DFT results

When RbReN₃Cl₅ (space group No. 139) is calculated with r²SCAN+rVV10, the formation energy is -0.96 eV per atom.
When Sc3PbB (space group Pm-3m) is calculated with DFT-r2SCAN, the formation energy is -0.63 eV per atom.
When Rb₂Ba₂V₃F₁₂ (space group No. 166) is calculated with r²SCAN+U, the formation energy is -3.40 eV per atom.
We ran r²SCANh on chalcopyrite-type NaPN₂ and found that its formation energy is -0.82 eV per atom.